Simulation summary

DD-RSH-CAM gives C on In's site in InAl7N8 (Cm) (an ordered alloy) a d$_{NN}$(C–N) at q = +1 of 1.56 angstrom, a C dopant offset from the lattice site at q = +1 of 0.03 angstrom, a d$_{NN}$(C–N) at q = 0 of 1.47 angstrom, a C dopant offset from the lattice site at q = 0 of 0.66 angstrom, a d$_{NN}$(C–N) at q = -1 of 1.57 angstrom and a C dopant offset from the lattice site at q = -1 of 0.96 angstrom.
HSE06 predicts that C$_{Al}$ in wurtzite aluminium nitride (P6$_3$mc) has a d$_{NN}$(C–N) at q = +1 of 1.56 angstrom, a C dopant offset from the lattice site at q = +1 of 0.02 angstrom, a d$_{NN}$(C–N) at q = -1 of 1.56 angstrom and a C dopant offset from the lattice site at q = -1 of 0.98 angstrom.